SnSO₄ (Pnma) was studied in r2SCAN+rVV10, where its dE_g/dP equals -96.4 meV/GPa, its theoretical ∂Eg/∂(ln V) equals 2.55 eV, its theoretical dE_g^dir/d ln V equals 0.72 eV and its bulk modulus (K) equals 26.5 GPa.

LaAg₃S₃ (R-3) was studied in r2SCAN meta-GGA, where its dE_g/dP equals 13.6 meV/GPa, its theoretical ∂Eg/∂(ln V) equals -0.80 eV, its theoretical dE_g^dir/d ln V equals -0.80 eV and its bulk modulus (K) equals 58.6 GPa.

Within r2SCAN+rVV10, SrYScTe₄ (P2/m) is found to have a dE_g/dP of -67.5 meV/GPa, a theoretical ∂Eg/∂(ln V) of 2.40 eV, a theoretical dE_g^dir/d ln V of 2.40 eV and a bulk modulus (K) of 35.6 GPa.

oxammite ((NH₄)₂C₂O₄·H₂O) was studied in r2SCAN+rVV10, where its dE_g/dP equals -38.3 meV/GPa, its theoretical ∂Eg/∂(ln V) equals 1.05 eV, its theoretical dE_g^dir/d ln V equals 1.05 eV and its bulk modulus (K) equals 27.3 GPa.

Rb₂Si₂S₅ (C2/c) was studied in r2SCAN+rVV10, where its dE_g/dP equals -30.3 meV/GPa, its theoretical ∂Eg/∂(ln V) equals 0.52 eV, its theoretical dE_g^dir/d ln V equals 0.52 eV and its bulk modulus (K) equals 17.3 GPa.

Within r2SCAN+U, ZnCo2F6 (P-31m) is found to have a dE_g/dP of 28.1 meV/GPa, a theoretical ∂Eg/∂(ln V) of -3.02 eV, a theoretical dE_g^dir/d ln V of -3.02 eV, a logarithmic volume derivative of the magnetic moment of 0.00 and a bulk modulus (K) of 107 GPa.

Y₆ZnSi₂S₁₄ (P3) was studied in r2SCAN meta-GGA, where its dE_g/dP equals -38.9 meV/GPa, its theoretical ∂Eg/∂(ln V) equals 2.71 eV, its theoretical dE_g^dir/d ln V equals 2.69 eV and its bulk modulus (K) equals 69.8 GPa.

SrPdGeO₅ (C2/c) was studied in r2SCAN meta-GGA, where its dE_g/dP equals 10.4 meV/GPa, its theoretical ∂Eg/∂(ln V) equals -1.16 eV, its theoretical dE_g^dir/d ln V equals -1.70 eV and its bulk modulus (K) equals 111 GPa.

C₈H₅F (P2₁) was studied in r2SCAN+rVV10, where its dE_g/dP equals -150 meV/GPa, its theoretical ∂Eg/∂(ln V) equals 1.49 eV, its theoretical dE_g^dir/d ln V equals 1.08 eV and its bulk modulus (K) equals 9.9 GPa.

Within r2SCAN+rVV10, Au3F8 (P21/c) is found to have a dE_g/dP of 2.6 meV/GPa, a theoretical ∂Eg/∂(ln V) of -0.08 eV, a theoretical dE_g^dir/d ln V of 1.22 eV, a logarithmic volume derivative of the magnetic moment of 0.06 and a bulk modulus (K) of 31.0 GPa.

Sr5Sn2P6 (Pbam) was studied in r2SCAN+rVV10, where its dE_g/dP equals 15.0 meV/GPa, its theoretical ∂Eg/∂(ln V) equals -0.75 eV, its theoretical dE_g^dir/d ln V equals -0.82 eV and its bulk modulus (K) equals 50.1 GPa.

Within r2SCAN+rVV10, TlGeS₂ (Pnma) is found to have a dE_g/dP of -136 meV/GPa, a theoretical ∂Eg/∂(ln V) of 3.09 eV, a theoretical dE_g^dir/d ln V of 2.39 eV and a bulk modulus (K) of 22.7 GPa.

Within r2SCAN meta-GGA, Co₃InSnS₂ (R-3m) is found to have a dE_g/dP of -10.1 meV/GPa, a theoretical ∂Eg/∂(ln V) of 1.13 eV, a theoretical dE_g^dir/d ln V of -0.15 eV and a bulk modulus (K) of 112 GPa.

Within r2SCAN+U, Nb3Mo(PO4)6 (R3) is found to have a dE_g/dP of 19.0 meV/GPa, a theoretical ∂Eg/∂(ln V) of -1.16 eV, a theoretical dE_g^dir/d ln V of -1.12 eV, a logarithmic volume derivative of the magnetic moment of -0.01 and a bulk modulus (K) of 61.1 GPa.

C8H8CoN4O2S2 (P21/c) was studied in r2SCAN+rVV10, where its dE_g/dP equals -16.0 meV/GPa, its theoretical ∂Eg/∂(ln V) equals 0.27 eV, its theoretical dE_g^dir/d ln V equals 0.27 eV, its logarithmic volume derivative of the magnetic moment equals -0.03 and its bulk modulus (K) equals 17.1 GPa.

Within r2SCAN meta-GGA, ScTaSi2O8 (I-4m2) is found to have a dE_g/dP of 21.5 meV/GPa, a theoretical ∂Eg/∂(ln V) of -5.08 eV, a theoretical dE_g^dir/d ln V of -6.17 eV and a bulk modulus (K) of 236 GPa.